BiSnIn (110) (F-43m), film thickness 12.9 Å; DFT (LDA); E_vac − EF 4.27 eV
BaMgAu2, (11-20) film, about 14 Å thick (on the ordered crystal's own axes), with Ag for the outermost Au; DFT (LDA); E_vac − EF 2.96 eV